Calculated properties

Q: What does r²SCAN give for AgBi₂Se₃F (P2₁/m, no. 11)?
A: The bulk elastic modulus is 59 GPa.

Task: estimate the r²SCAN result for Ru5GaGe4 (P4/mmm).
Answer: bulk elastic modulus 232 GPa

Task: estimate the r²SCAN result for Y2Ag2Se3S (Cm).
Answer: bulk elastic modulus 62 GPa

Task: estimate the r²SCAN result for YRh₂GaGe (I4mm, no. 107).
Answer: bulk elastic modulus 139 GPa

Q: What does r²SCAN give for CaIr₂AlSi (P4/nmm, no. 129)?
A: The bulk elastic modulus is 155 GPa.

Q: What does r²SCAN give for Ca₂Mg₂As₃ (C2/m, no. 12)?
A: The bulk elastic modulus is 52 GPa.

Q: What does r2SCAN+rVV10 give for C₄H₁₂F₆N₁₀Si (P1̄, no. 2)?
A: The bulk elastic modulus is 30 GPa.

Task: estimate the r²SCAN result for Hf4AlSi4 (C2/m).
Answer: bulk elastic modulus 153 GPa

Task: estimate the r²SCAN result for OsSe2 (Pa-3).
Answer: bulk elastic modulus 172 GPa

Q: What does r²SCAN give for CmO₂ (Fm3̄m, no. 225)?
A: The bulk elastic modulus is 166 GPa.

Q: What does r²SCAN give for HfPd₆Cu (P4/mmm, no. 123)?
A: The bulk elastic modulus is 183 GPa.

Q: What does r2SCAN+U give for ZnNi₃B₄O₁₀ (P1, no. 1)?
A: The bulk elastic modulus is 147 GPa.

Task: estimate the r²SCAN result for Y₃AgGa₁₂ (P4/mmm, no. 123).
Answer: bulk elastic modulus 71 GPa

Task: estimate the r²SCAN result for ZrTi₂Pt₄Sb₄ (I4̄2m, no. 121).
Answer: bulk elastic modulus 129 GPa

Q: What does r2SCAN+rVV10 give for Mg₂CdZn₂Se₅ (Imm2, no. 44)?
A: The bulk elastic modulus is 57 GPa.

Task: estimate the r²SCAN result for NiPt₃Al (Cmcm, no. 63).
Answer: bulk elastic modulus 229 GPa